BeZnTe2 [Pmn21] by SG4 => static k value 10.1
TiPtAl2 [P4/mmm] by mBEEF => formation energy per atom -0.89 eV per atom
Mg2ScPt3 [P4/mmm] by DFT (r2SCAN) => minimum optical phonon frequency ω_min at the Γ point (imaginary modes negative) 82.12 1/cm
Ga2Sc2AlN5 [R3m], at 3 GPa by DFT (PBEsol) (remark: without LO-TO splitting) => highest optical phonon frequency at Γ 721 1/cm
W4S3Se5 [P3m1], -2.4% biaxial strain in the (0001) plane by M08-SO => calculated lowest direct band-gap energy E_dir 3.916 eV
LaYGaAl [F-43m] by OFR2 => volume per atom 24.3 Å3/atom
Ba9Te2Se [C2/m] by MACE-MPA-0 (machine-learned potential) => minimum optical phonon frequency ω_min at the Γ point (imaginary modes negative) 22.26 1/cm
BaCaNi2Ru2Ge4 [C222] by DFT (LDA) => electronic density of states near the Fermi level (within about 0.4 eV) 0.451 states/eV per atom, enthalpy of mixing ΔH_mix from the I-4m2 end members CaNiRuGe2 and BaNiRuGe2 33.88 meV atom⁻¹
RbCdIrI3BrCl2 [P1] by DFT (PBEsol) => CBM effective mass 1.34 m_e
GaAlB2N4 [Amm2] by DFT (PBEsol) (remark: without LO-TO splitting) => highest optical phonon frequency at Γ 940 1/cm
ordered WSe1.5Te0.5 [P3m1], -3% biaxial strain in the (0001) plane by rVV10 => volume per atom 21.6 Å3/atom
ordered Hf0.5Ti1.5Pd [P4mm] by hybrid DFT (HSE06) => electronic density of states near the Fermi level (within about 0.2 eV) 0.507 states/eV per atom
GaAl3PAs3 [Cm] by hybrid DFT (HSE06) => formation energy per atom -0.60 eV per atom
YAg4In [F-43m] by SCAN+rVV10 => volume per atom 19.5 Å3/atom
Hf2Ti4C3N [C2] by DFT (r2SCAN) => electronic density of states near the Fermi level (within about 0.4 eV) 0.445 states/eV per atom, frequency of the highest optical mode at Γ in the computed cell 646.4 1/cm, enthalpy of mixing ΔH_mix from the Immm end members HfTi2N2 and HfTi2C2 -18.64 meV atom⁻¹
Sc3Zn2Ga [P-3m1] by r2SCAN+SOC => electronic density of states near the Fermi level (within about 0.2 eV) 0.678 states/eV per atom